{"formula": "Hf2VC3", "sg": "Immm", "xc": "r²SCAN", "remark": "doubtful: it includes the strain energy of another functional's geometry", "energy of mixing ΔE_mix (reference states: HfC and VC, both in space group Fm-3m) [meV atom⁻¹]": 114.9}